| crystal | functional | remark | binding energy of the free neutral atom to the sheet (positive if bound) [eV] |
|---|---|---|---|
| an adatom of Bi on free-standing monolayer 1T-SnSe2 | r2SCAN+rVV10 | depends on the cell's size; not checked against measurements | 1.72 |